We ran RPBE on H diffusing along the (10-11)[1-210] STGB of hcp Ti (remark: the same calculation in r2SCAN missed its lab check) and found that its segregation energy referenced to the solute's lowest-energy site in bulk Ti (negative values favor segregation) is -0.09 eV.